formula & symmetry & theory & remark & energy of mixing from Rb2MnF5 and K2MnF5 in the P4/mmm structure [meV/atom] \\
\hline
F5KMnRb & Pmmm, orthorhombic & GGA-PBEsol & doubtful: the cell and its end members may not have kept one structure & 0.315 \\